Computed values

When the reaction CH3Cl* → CH3* + Cl* on Al-terminated Al3Ta(110) is calculated with rev-vdW-DF2, the breaking C-Cl bond distance at the TS is 2.35 Å, the abs(ν_imag) at the TS, rigid slab is 307 1/cm, the net atomic Bader charges summed over the adsorbate in the transition state is -0.58 e and the change in forward activation energy on including zero-point energy is -0.09 eV.
We ran rev-vdW-DF2 on the reaction CH3Cl* → CH3* + Cl* on Si-terminated ZrSi2(021) (axes c < a < b) and found that its breaking C-Cl bond distance at the TS is 2.35 Å, its abs(ν_imag) at the TS, rigid slab is 318 1/cm, its net atomic Bader charges summed over the adsorbate in the transition state is -0.46 e and its change in forward activation energy on including zero-point energy is -0.11 eV.